gas-phase dissociation MnCp(CO)(PF3) → Mn(CO)(PF3) + Cp by r2SCAN-D4//ωB97X-D3(BJ) (remark: not checked against measurements; a ground state's spin is unsure) => ΔE_diss(0 K) 3.77 eV
C in Fd-3m, Mg on C's site next to N on C's site, charge 0, spin 1/2, about Cs symmetry, nucleus: Mg with 1 N at 1.80 Å and 11 C at 1.84 to 2.57 Å, part of the defect, 1.87 Å from the atom with the most spin by r2SCAN on HSE06 geometries (remark: the isotropic part lacks core polarization) => isotropic hyperfine constant a(²⁵Mg) 8.02 MHz, b(²⁵Mg) = (A∥ − a)/2 -6.98 MHz
cleavage of acac* into CH₃C(O)CHC(CH₂)O* and H* on Al/Ru-terminated RuAl(110), acac: acetylacetonate by harmonic transition-state theory on r2SCAN+rVV10//rev-vdW-DF2 (remark: the same calculation in rev-vdW-DF2 missed its lab check on barriers; the slab's lower magnetic state isn't used) => log10 of the forward rate constant in s⁻¹ at 200 °C 10.8, log10 of the forward rate constant in s⁻¹ at 300 °C 11.2, log10 of the forward rate constant in s⁻¹ at 400 °C 11.4, log₁₀(k_−1/s⁻¹), reverse step, per site with θ = 1 for each reacting adsorbate, T = 300 °C 7.6
reaction CH3OH* → CH3* + OH* on Ru(0001) precovered with 1.9 (MeCp) per nm², cell cross-section 1.59 nm^2 by r2SCAN+rVV10//rev-vdW-DF2 (remark: the same calculation in rev-vdW-DF2 missed its lab check on clean surfaces' barriers; the clean surface's cell may differ in width) => coverage-induced shift of the transition-state energy from its clean-surface value, both relative to the gas phase -0.20 eV
baddeleyite-type HfO₂, S–Lu defect pair (S_O–Lu_Hf), charge +3, on the O site with 3 Hf at 2.04 to 2.14 Å, atom: S with 2 O at 1.58 to 1.61 Å, 3 Hf at 2.44 to 3.08 Å and 1 Lu at 2.79 Å, part of the defect by PBEsol ΔSCF on r2SCAN geometries (remark: such values missed their lab check, which had only other elements) => S 2p core-level binding energy shift relative to substitutional S on the O site in charge state 0 5.74 eV
bare Al(111) slab, O atom (bonded to 3 Al of the surface) of reacted N2O (split into N2 (with no bond to the surface) and O (on Al)), adsorbed at an areal density of 0.91/nm² by r2SCAN on r2SCAN+rVV10 geometries (remark: other products may be lower) => ground-state partial charge on O from Bader analysis -1.76 e, Bader charge of O with the core hole (hole charge included) -1.08 e, Bader electron gain ΔN of the adsorbate in response to core ionization (overestimates the transferred charge) 0.32
clean GaAs(110) surface, C atom (bonded to O and Co; one of 2 alike) of intact adsorbed CoCp(CO)2, adsorbed at an areal density of 0.74/nm² by HSE06 ΔSCF on r2SCAN+rVV10 geometries (remark: not checked against measurements; less sure, as electrons probably drifted into a level that the hole pulls down) => core-level C 1s binding-energy shift (relative to C bonded to O and Co in gaseous CoCp(CO)2) -0.30 eV
Ge(111), with one H on each top Ge atom, etch step (*Ge)SiH3 + HF(g) → *GeH + SiH3F(g) (HF breaking the last Si-Ge back bond), 1.25 nm² cell by rev-vdW-DF2//r2SCAN+rVV10 (remark: not checked against measurements) => adsorption energy of the pre-reaction complex (negative if exothermic) -0.17 eV, net energy change from isolated reactants to isolated products -0.73 eV, relative energy of the adsorbed product state (separated reactants = 0) -0.84 eV, E_des of the gaseous product 0.11 eV